Simulation summary

amorphous gallium-zinc oxide (1:1 Ga:Zn), Zn atom (neighbours O at 1.94, 1.95 and 2.03 Å; H at 1.61 Å; nearest metal Ga at 3.05 Å; 1.61 Å from the defect) at an O vacancy holding one H (charge +1; as H on metal; the missing O was bonded to 2 Ga and 1 Zn; nearest metals Zn at 1.9 Å, Ga at 2.1 Å, Ga at 2.2 Å, Ga at 3.2 Å and Zn at 3.2 Å) / HSE06 on r2SCAN geometries (remark: such values missed their lab check; a learned potential made the glass) / ⁶⁷Zn C_Q -18.3 MHz / asymmetry ηQ of the quadrupole coupling tensor 0.81